- asymmetric CSL grain boundary in bcc Mo (Σ = 27, 35.4°, (1 -4 1)/(-11 -4 5)) with an O interstitial, site ranked 18 of 87 from the most stable by a learned potential, 0.79 solute atoms per nm²: r2SCAN meta-GGA (remark: the solute changed the boundary's structure) smallest distance between an oxygen atom and any molybdenum atom 2.11 Å, Bader charge q_B of the O impurity -1.26 e, Voronoi cell volume of the O solute 10.7 Å³